| compound | space group | theory | remark | calculated band gap [eV] | experimental value |
|---|---|---|---|---|---|
| triclinic NaSi13C12H9 | P1, no. 1 | HSE06 | - | 3.40 | - |
| trigonal Sc18KB30Sb6 | P-31m, no. 162 | r2SCAN | - | 0.00 | - |
| tetragonal magnesium acetylide | P4_2/mnm, no. 136 | an optimally tuned hybrid | - | 4.80 | - |
| K2NiF4-type Ca2SiO4 | I4/mmm | PBE0 | - | 6.90 | - |
| tetragonal AlGeAsO6 | P4_2nm, no. 102 | DD-r2SCANH with spin-orbit coupling | - | 5.34 | - |
| tetragonal ZnAg2SiTe4 | I-4, no. 82 | HSE06 | - | 1.56 | - |
| triclinic ordered Cd0.9375Zn0.0625SeS | P1, no. 1 | r2SCAN | - | 1.26 | - |
| wurtzite gallium arsenide | P6_3mc, no. 186 | DD-r2SCANH with spin-orbit coupling | - | 1.26 | GaAs (cubic, F-43m): band gap = 1.4 eV (298 K) |
| hexagonal CoSr3N3 | P6_3/m, no. 176 | HSE06 | - | 1.14 | - |
| Al2Ge3Se2 | R-3m | HSE06 | - | 0.96 | - |
| Na2Ga2ThSi3O12 | I41/acd | HSE06 | - | 5.88 | - |
| monoclinic lithium dihydrogen arsenate | C2, no. 5 | HSE06 | - | 6.07 | - |
| monoclinic Na2Si2O3Se2 | C2, no. 5 | r2SCAN | - | 4.00 | - |
| cubic Pa3Ho3Ce2O16 | Im-3m, no. 229 | HSE06 | 4f levels left out | 3.62 | - |
| orthorhombic lithium indium selenide | Pna2_1, no. 33 | DD-RSH-CAM with spin-orbit coupling | - | 3.17 | band gap = 2.86 eV (orthorhombic, direct) |
| hexagonal Be2ZnS3 | P6_1, no. 169 | HSE06 | - | 4.81 | - |